Calculated properties

an O vacancy near the interface of nitrided SiO2 on 4H-SiC(11-20), 0.6 Å into the amorphous SiO2 from interface 1, at a site bonded to 2 Si
functional: DFT-HSE06
remark: one site in one model
net magnetic moment (spin only) in charge state -1: 1 μB
nearest Si–Si spacing across the vacancy for q = -1: 3.61 Å
highest Hirshfeld atomic spin density, on Si, q = -1: 0.52 μB

Ge on Ga's site near the interface of amorphous HfO2 on amorphous InGa3Zn2O8, 0.6 Å into the amorphous InGa3Zn2O8 from interface 2, at a site bonded to 4 O
functional: DFT-HSE06
remark: one site in one model
net magnetic moment (spin only) in charge state +1: 0.00 μB
closest-neighbor bond length of the Ge atom, to O, charge state +1: 1.711 Å
partial charge of the germanium atom from intrinsic atomic orbitals, charge state +1: 1.58 e

interstitial oxygen near the interfaces of a HfO₂/SiO₂ bilayer dielectric on Si(110), 0.9 Å into the amorphous SiO2 from interface 3, the second interface of SiO2 with HfO2, bonded to 1 Hf + 1 O + 1 Si at charge 0, bonded to 1 Hf + 1 Si at charge -2
functional: DFT-HSE06
remark: one site in one model
net magnetic moment (spin only) in charge state -2: 0.00 μB
closest-neighbor bond length of the O atom, to Si, charge state -2: 1.784 Å
partial charge of the oxygen atom from intrinsic atomic orbitals, charge state -2: -0.79 e

Si on Ga's site with added H near the interface of Si3N4 on the polar faces of Al0.25Ga0.75N, 3.2 Å inside Al₀.₂₅Ga₀.₇₅N from interface 1, where its (0001) metal face meets Si₃N₄
functional: DFT-HSE06
remark: one site in one model
net magnetic moment (spin only) in charge state 0: 0.00 μB

interstitial H near the orthorhombic Hf₀.₅Zr₀.₅O₂(100)/amorphous SiO₂ interface, depth 2.3 Å in o-Hf₀.₅Zr₀.₅O₂ (from interface 1), 1 O neighbours at q = +1, 1 Si neighbours at q = -1
functional: DFT-HSE06
remark: one site in one model; the H stays a proton, with its electrons on the stack's own atoms
net magnetic moment (spin only) in charge state 0: 1 μB
closest-neighbor bond length of the H atom, to O, charge state 0: 0.972 Å
partial charge of the hydrogen atom from intrinsic atomic orbitals, charge state 0: 0.35 e
highest Hirshfeld atomic spin density, on Zr, q = 0: 0.57 μB

near-interface Sn_Ga plus H in an a-Al₂O₃/a-InGaZnO₄ stack, z = 2.5 Å into amorphous InGaZnO₄, with z = 0 at interface 2
functional: DFT-HSE06
remark: one site in one model
net magnetic moment (spin only) in charge state +2: 0.00 μB

Ga vacancy near the Al₂O₃/As-terminated In₀.₅Ga₀.₅As(001) interface, interface 2 (lower, As-terminated In₀.₅Ga₀.₅As (001) vs Al₂O₃), 2.4 Å into In₀.₅Ga₀.₅As, site with 4 As bonds
functional: DFT-HSE06
remark: one site in one model
net magnetic moment (spin only) in charge state -3: 0.00 μB
nearest As–As spacing across the vacancy for q = -3: 3.55 Å

Ga vacancy near the interface between HfO₂ and GaN(0001), in GaN, 0.9 Å from interface 1 (GaN (0001), Ga face, against HfO₂), 3 N + 1 O neighbours
functional: DFT-HSE06
remark: one site in one model; the defect moves or rebonds away from this site
net magnetic moment (spin only) in charge state +3: 0.00 μB
nearest N–N spacing across the vacancy for q = +3: 1.10 Å

S-on-O substitution near the interface between an amorphous HfO₂ overlayer and a WS₂ monolayer, interface 1, depth 6.0 Å into a-HfO₂, 3 hafnium neighbors
functional: HSE06+D3(BJ)
remark: one site in one model
net magnetic moment (spin only) in charge state +1: 1 μB
closest-neighbor bond length of the S atom, to Hf, charge state +1: 2.497 Å
partial charge of the sulfur atom from intrinsic atomic orbitals, charge state +1: -0.12 e
highest Hirshfeld atomic spin density, on S, q = +1: 0.60 μB